DFT (r2SCAN) run on tin at the Σ3 (112)[1-10] symmetric tilt grain boundary in fcc iridium, substituting for Ir 0.5 Å from the boundary plane, one solute atom per 0.72 nm² (remark: this method missed its lab check) finished: segregation energy relative to a substitutional site in bulk Ir (negative = favorable segregation) = -0.59 eV